Simulation summary

Compound & Symmetry & Case & Theory & Result \\
\hline
CdMgBr2I2 & Pmm2 & - & PBE+D3(BJ) & compression modulus 14 GPa \\
FeCo$_6$ & R$\bar{3}$m & ε$_{biax}$ = -0.75% in the (0001) plane & PET-OMat-S (machine-learned potential) & average volume per atom 11 A^3/atom \\
Li$_4$AuInGe$_2$ & R$\bar{3}$m & - & revPBE & DOS within ~0.2 eV of E$_F$ 0.310 states/eV per atom \\
Pd$_2$CuAg & C2/m & - & PET-OMat-S (machine-learned potential) & lowest q = 0 optical phonon frequency ν$_{opt}$ (minus sign if imaginary) 88.68 cm⁻¹ \\
GeH2 & P212121 & - & GW (G₀W₀@PBE) & calculated min. direct gap 2.051 eV \\
AlB$_2$P$_2$As & Imm2 & uniaxial strain ∥ [010]: -3% & revPBE & calculated min. direct gap 0.504 eV \\
ordered Mg$_{0.25}$Zn$_{0.75}$O & Pmm2 & ε$_{biax}$ = -1.5% in the (001) plane & DFT (PBE) & average volume per atom 12 A^3/atom \\
rhombohedral potassium niobate & R3m & ε$_{biax}$ = -0.8% in the (0001) plane & PET-OMAD-S (machine-learned potential) & lowest q = 0 optical phonon frequency ν$_{opt}$ (minus sign if imaginary) 174.7 cm⁻¹ \\